Simulation summary

| compound | space group | system | theory | remark | result |
|---|---|---|---|---|---|
| non-crystalline In-Zn oxide of metal composition In:Zn = 1:3 | - | O atom (bonded to 4 Zn; 3.83 Å from the defect) at an O vacancy (charge 0; the missing O was bonded to 1 In and 3 Zn; nearest metals In at 1.7 Å, Zn at 1.8 Å, Zn at 1.9 Å, Zn at 2.3 Å and Zn at 3.4 Å) | HSE06 on r2SCAN geometries | such values missed their lab check; a learned potential made the glass | ¹⁷O quadrupolar coupling constant C_Q 3.54 MHz |
| gaseous SbI2 | - | name: antimony diiodide | ωB97X-D3(BJ) | - | net Hirshfeld charge on the Sb atom 0.21 e; Hirshfeld partial charge on each iodine atom -0.11 e; net Hirshfeld spin population at the Sb site 0.80; spin population (Hirshfeld) of each iodine atom 0.10 |
| zinc-blende indium phosphide | - | substitutional bismuth impurity at the indium site, neutral defects at 1e20 cm⁻³ | r2SCAN + T-matrix and Boltzmann transport | this method missed its lab check | mean rate of pure mass-difference scattering of phonons by defects at 0.5 THz 0.038 ns⁻¹; mean rate of pure mass-difference scattering of phonons by defects at 1 THz 1.3 ns⁻¹; mean rate of pure mass-difference scattering of phonons by defects at 1.5 THz 36 ns⁻¹; mean rate of pure mass-difference scattering of phonons by defects at 2 THz 25 ns⁻¹; mean rate of pure mass-difference scattering of phonons by defects at 3 THz 14 ns⁻¹ |
| H2 adsorbed on Si-terminated ZrSi2(021) (axes c < a < b) | - | - | optB88-vdW//rev-vdW-DF2 | the same calculation in rev-vdW-DF2 missed its lab check | energy of adsorption (negative = exothermic) -0.11 eV |
| dissociative ionization of gaseous RhF(NH2) by electron impact to give RhF + NH2⁺ + 2 e⁻ | - | - | PBE0-D3(BJ)//ωB97X-D3(BJ) | not checked against measurements; a ground state's spin is unsure | 0 K thermochemical threshold energy 13.96 eV |
| atomic F adsorbed on Ru/Si-terminated CsCl-type RuSi(110) | - | - | r2SCAN+rVV10//rev-vdW-DF2 | the same calculation in rev-vdW-DF2 missed its lab check on binding energies | harmonic free energy of adsorption at 10 Pa and 200 °C -3.50 eV; harmonic free energy of adsorption at 10 Pa and 300 °C -3.29 eV; harmonic free energy of adsorption at 10 Pa and 400 °C -3.09 eV |
| gaseous IrF3(OH) | - | name: trifluoro(hydroxo)iridium | binary-encounter-Bethe (BEB) theory on Hartree-Fock orbitals with an ωB97M-V threshold | not checked against measurements; its ionization threshold is unsure; Hartree-Fock's electronic state may differ from DFT's | electron-impact ionisation rate coefficient for Maxwellian electrons at kT = 2 eV 2.7e-17 m³/s; electron-impact ionisation rate coefficient for Maxwellian electrons at kT = 3 eV 3.8e-16 m³/s; electron-impact ionisation rate coefficient for Maxwellian electrons at kT = 5 eV 4.1e-15 m³/s; electron-impact ionisation rate coefficient for Maxwellian electrons at kT = 10 eV 3.3e-14 m³/s |
| bare AlN(10-10) following fluorine adsorption, 2.2 × 10¹⁴ cm⁻² F added | - | reaction HF(g) → F(surface) + 1/2 H2(g), surface area of 0.93 nm² per cell | RPBE//r2SCAN+rVV10 | not checked against measurements | average reaction energy from zero to this coverage -0.83 eV |
| Se substituting for Hf in free-standing monolayer 1T-HfSe2 | - | - | HSE06 | such sites, shapes and spins missed their lab check | N_↑ − N_↓ (q = 0) 0.0 Bohr magnetons; N_↑ − N_↓ (q = -1) 1 Bohr magnetons; N_↑ − N_↓ (q = -2) 0.0 Bohr magnetons |
| Mo2N(001) slab (β phase, Mo/N termination) with Mo(NH)(CO)2 adsorbed | - | - | optB88-vdW//rev-vdW-DF2 | the same calculation in rev-vdW-DF2 missed its lab check | formation energy E_f with respect to solid molybdenum and gaseous CH4, H2O, NH3 and H2 1.85 eV |
| gas-phase ligand exchange between MoO2Cl2 and Si2H6 to form MoH(O)2Cl and SiH3SiH2Cl | - | - | CCSD(T)//ωB97X-D3(BJ) | not checked against measurements | molar reaction enthalpy ΔrH at T = 298 K 45.0 kJ mol⁻¹ |
| dissociative ionization of gaseous Ir(OAc)3 to Ir(OAc)2⁺ + OAc + 2e⁻ by electron impact | - | - | PBE0-D3(BJ)//ωB97X-D3(BJ) | not checked against measurements | 0 K thermochemical threshold energy 11.11 eV |
| rhombohedral InGaZnO4 (R3m) with Nb substituting for 11.1% of the In (1.4×10²¹ dopants per cm³) | - | host crystal with unmixed Ga and Zn layers at its undoped r2SCAN lattice constants, regularly spaced neutral dopants on sites with mirror symmetry only, without spin-orbit effects | HSE06 on r2SCAN geometries | not checked against measurements; another form is close in energy, and other methods may prefer it | Nb contribution to the conduction band minimum 6.6 %; minority-minus-majority spin splitting of the conduction band minimum (CBM) -0.055 eV |
| gas-phase dissociative ionization e⁻ + SeH(vinyl) → Se(vinyl) + H⁺ + 2 e⁻ | - | - | B2GP-PLYP-D3(BJ)//ωB97X-D3(BJ) | not checked against measurements | 0 K thermochemical threshold energy 16.60 eV |
| amorphous Ga2O3 | - | O atom (bonded to 3 Ga; 3.75 Å from the defect) at an O vacancy holding two H (charge 0; as two H on metals; the missing O was bonded to 3 Ga; nearest metals Ga at 1.6 Å, Ga at 1.8 Å, Ga at 2.7 Å, Ga at 2.8 Å and Ga at 3.4 Å) | r²SCAN | such values missed their lab check; a learned potential made the glass | ¹⁷O quadrupolar coupling constant C_Q 5.97 MHz; ηQ 0.46 |
| amorphous InGaZnO4 with a low mass density of 4.75 g cm⁻³ | - | Ga atom (bonded to 4 O; 3.32 Å from the defect) at interstitial H (charge -1; as H on metal; nearest metals Ga at 1.6 Å, Ga at 3.3 Å, Zn at 3.5 Å, Zn at 3.5 Å and Ga at 3.6 Å) | r²SCAN | such values missed their lab check; a learned potential made the glass; usually not the lowest form at this charge; includes a lasting rearrangement of the glass | ⁷¹Ga quadrupole coupling constant (C_Q) 15.0 MHz; ηQ 0.80 |
| Ir_2 on the α-cristobalite SiO2(101) surface, surface Cl concentration 4.9 nm⁻² | - | most stable flat-lying geometry | r2SCAN+rVV10 | an atom lies within the surface | d_min(Ir-Ir) in the cluster 2.31 Å; shortest interatomic distance to O in the surface 2.15 Å; qB(cluster) -0.18 e; cluster net spin magnetic moment from Hirshfeld analysis 1.9 Bohr magnetons; E_adh (vs. isolated cluster at its as-adsorbed geometry, positive if bound) 1.53 eV |
| dissociation of aqueous [In(HSO4)(H2O)5]²⁺ into [In(SO4)(H2O)5]⁺ and H⁺ | - | ligand, in any protonation state: sulfate | r2SCAN-D4/SMD//B3LYP-D4 with 12 explicit outer waters | the same calculation in ωB97M-V/SMD missed its lab check; the method's mean absolute error on like measurements is 2.6 log units | acid dissociation exponent at 25 °C -5.2 |
| the reaction Ir(Cp)* + O* → Ir* + cyclo[CH(O)CHCHCHCH]* on Ir(111) | - | - | rev-vdW-DF2 | this method puts whole depositions too far uphill | energy change of the surface reaction, each species adsorbed on its own 1.01 eV |
| (100)-oriented silicon (2x1 reconstruction, each dimer atom passivated by one hydrogen atom) | - | ordered monolayer of the alkene C4H8 (Si-H* + R-CH=CH2 → Si-CH2CH2R*, R = ethyl), surface density 3.38 molecules per nm², 2 in each cell | r2SCAN+rVV10 on rev-vdW-DF2 geometries | not checked against measurements | average reaction energy per adsorbate (uncoated surface and gas as reference, negative = favourable) -1.65 eV |
| dissociative electron ionisation of an isolated HfH molecule into Hf⁺, neutral H and 2 outgoing electrons | - | - | PBE0-D3(BJ)//ωB97X-D3(BJ) | not checked against measurements; includes a large, rough spin-orbit shift; an atom's spin-orbit lowering may be too small | 0 K thermochemical threshold energy 9.23 eV |
| tungsten trioxide | P21/c | substitutional arsenic impurity at the tungsten site | r2SCAN with HSE06 band edges | this method missed its lab check on levels | ZPL (e⁻ capture at q = 0) 2.06 eV; E_rel (e⁻ capture at q = 0) 1.46 eV; mean phonon energy Eph for capture of an electron by the 0 charge state 52 meV; Huang–Rhys factor S (lower bound, electron capture, q = 0) 27.8; classical electron capture barrier for charge state 0 0.06 eV |
| reaction of Si(CH3)4 with H2O in water to give CH4 and Si(OH)(CH3)3 | - | in pure water, 1 M undissociated molecules, continuum solvation only | PBE0-D3(BJ)/SMD//B3LYP-D4 | checked against only a few measurements | G(products) − G(reactants) at 25 °C -93.5 kJ mol⁻¹ |
| otherwise H-terminated Si(001)-(2×1) with rebonded SB steps | - | reaction CH3* + H* → CH4(g) (recombinative desorption) at two neighbouring rebonded atoms at a step's foot (Ge-CH3 and Ge-H), A = 4.73 nm² per surface cell | r2SCAN+rVV10 | - | R(C-H) in the transition-state geometry, new bond 1.42 Å; transition-state interatomic distance of the Ge–C bond broken in the reaction 2.25 Å; transition-state interatomic distance of the Ge–H bond broken in the reaction 1.91 Å; minimum possible magnitude of the imaginary frequency at the saddle point 1269 cm⁻¹ |
| an O vacancy near the interface of amorphous HfO2 on amorphous In2O3 | - | 1.6 Å into the amorphous In2O3 from interface 2, total charge 0, reaction: the O vacancy + H2 → 2 H on its cations | r2SCAN + transition-state theory with a kT/h prefactor | one path at one site in one model; may include a change elsewhere in the stack; not checked against measurements | log10(k_reverse [s⁻¹]) at 125 °C, incl. ZPE 4.0; log10(k_reverse [s⁻¹]) at 400 °C, incl. ZPE 7.9 |
| free-standing (-101) slab of monoclinic (P21/c) Hf0.5Zr0.5O2 with 8 cation layers | - | Hf/Zr alternating plane by plane, lateral cell relaxed, areas of the unrelaxed cut, unpassivated | r2SCAN+rVV10 | not checked against measurements | mean cation Bader charge QB in cation layer 1 from the surface, averaged over the upper and lower faces 2.58 e; mean cation Bader charge QB in cation layer 2 from the surface, averaged over the upper and lower faces 2.65 e; mean cation Bader charge QB in cation layer 3 from the surface, averaged over the upper and lower faces 2.66 e; mean cation Bader charge QB in cation layer 4 from the surface, averaged over the upper and lower faces 2.66 e |
| N in place of one Al atom 2.7 Å below the Al-terminated γ-TiAl(110) surface | - | indices of the four-atom cell, N relaxes off the site | BEEF-vdW on rescaled rev-vdW-DF2 geometries | the same calculation in rev-vdW-DF2 missed its lab check on pure metals; metastable, as a structure with a displaced host atom lies lower | E_subst for N replacing Al, with μ(N) = E(NH3, gas) − (3/2)E(H2, gas) and μ(Al) = E(solid Al) per atom 0.95 eV; impurity segregation energy, E(this site) − E(same site type 5.5 Å deep) -0.14 eV |
| beryllium-doped wurtzite ZnO (25% of cation sites) | - | (0001) film, -2% epitaxial strain, one Zn36Be12O48 SQS supercell | LDA | not checked against measurements | cell parameter a 2.993 Å; c-axis lattice parameter 5.025 Å |
| aqueous cleavage of the Si-Si bond of Si(AsH2)(SiH3)(OH)-SiH3 (a cluster model of silicon with arsenic) by water | - | microsolvated by 3 additional waters, in pure water, associative channel, not the lowest located | PBE0-D3(BJ)/SMD//B3LYP-D4 | this method missed its lab check | ΔG‡ at 25 °C (maximum rise in G from the reactants or any prior minimum) 106.1 kJ mol⁻¹ |
| gas-phase dissociation Ga(tBu)2 → Ga(tBu) + tBu | - | - | PBE0-D3(BJ)//ωB97X-D3(BJ) | not checked against measurements | bond dissociation energy (BDE) at 0 K 0.95 eV |
| BN | F-43m | Tl on B's site at the coherent twin boundary on (111), a rotation twin, charge 0 | r²SCAN | - | net atomic charge of Tl from Bader analysis, site nearest the fault plane 1.35 e; d_min(Tl–X) at the site nearest the fault plane, X = any neighboring atom 1.95 Å; thallium Bader net charge away from the fault (bulk-like site) 1.35 e; shortest bond length of Tl in the bulk-like region away from the fault 1.956 Å; relaxation volume far from the fault 18.1 Å³ |
| non-crystalline In-Ga oxide of metal composition In:Ga = 1:1 | - | O atom (neighbours Ga at 1.81 Å (which has 4 O), Ga at 1.86 Å (4 O), In at 2.15 Å (6 O); 3.2 Å from the defect) at an O vacancy holding one H (charge +1; as H on metal; the missing O was bonded to 1 In and 2 Ga; nearest metals Ga at 1.7 Å, In at 2.2 Å, Ga at 2.8 Å, In at 3.4 Å and Ga at 3.6 Å) | LAK ΔSCF on r2SCAN geometries | not checked against measurements; a learned potential made the glass; includes a lasting rearrangement of the glass; without the cell's charged background, about 0.2 eV higher per unit of positive charge | EB(O 1s) − ⟨EB(O 1s, defect-free film)⟩ 0.59 eV |